Computed values

optB88-vdW//rev-vdW-DF2 run on the reaction Ru(PhEt)(chd)* + O* → Ru(cyclo[C(CH2CH2)CHCHCHCHCH])(chd)* + OH* on Ru(10-15) precovered with 5.9 O per nm², 1.69 nm² cell, PhEt: ethylbenzene, chd: 1,3-cyclohexadiene (remark: the same calculation in rev-vdW-DF2 missed its lab check on clean surfaces' barriers; the barrier may be far too high, as the path may not begin at the reactant's lowest pose; the layer rearranges into a higher form than its reference, and a lower one may exist; the search may have missed a lower arrangement of the layer; the clean surface was searched harder than the layer; the clean surface's cell may differ in width) finished: change in transition-state energy from the clean surface, with both energies relative to the gas = 3.45 eV
r²SCAN+rVV10//rev-vdW-DF2 run on reaction Ir(MeCp)(cod)* → Ir(cyclo[CCH2CH2CHCHCH2CH2CH])(MeCp)* + H* on Ir(211) precovered with 7.7 O per nm², 1.82 nm² cell, cod: 1,5-cyclooctadiene (remark: the same calculation in rev-vdW-DF2 missed its lab check on clean surfaces' barriers; it binds differently on the clean surface) finished: change in transition-state energy from the clean surface, with both energies relative to the gas = 3.40 eV
optB88-vdW//rev-vdW-DF2 run on reaction MoCl4* + Al* → MoCl3* + AlCl* on Mo(110) precovered with 14.3 Al per nm², periodic surface cell of 1.12 square nanometres (remark: the same calculation in rev-vdW-DF2 missed its lab check on clean surfaces' barriers; the clean surface's value is doubtful; the barrier may be too low, as DFT didn't follow the whole path) finished: change in transition-state energy from the clean surface, with both energies relative to the gas = 2.70 eV
RPBE//rev-vdW-DF2 run on reaction Rh(acac)(cod)* → Rh(CH3C(O)CHC(CH2)O)(cod)* + H* on Rh(111) precovered with 7.6 O per nm², 1.57 nm² cell, acac: acetylacetonate, cod: 1,5-cyclooctadiene (remark: the layer has a lower arrangement that the search missed; the layer rearranges into a higher form than its reference, and a lower one may exist; the search may have missed a lower arrangement of the layer) finished: change in transition-state energy from the clean surface, with both energies relative to the gas = 1.83 eV